crystal & space group & theory & electrons per atom (filled shells, Ge 4p) & band centre from the Fermi level (filled shells, Ge 4p) [eV] \\
\hline
SrCoNiGe2 & I-4m2, No. 119 & r²SCAN & 3.3 & -3.05 \\